Si4Ge3C (P-43m), neutral C vacancy, 64-atom cell by DFT (PBE) → density of states within about 0.4 eV of the Fermi energy 0.198 states/eV per atom
ordered CuBr0.25Cl0.75 (P-43m) by HSEsol (remark: doubtful: it includes the strain energy of another functional's geometry) → E_mix (ref. CuCl and CuBr, both F-43m) 3.361 meV per atom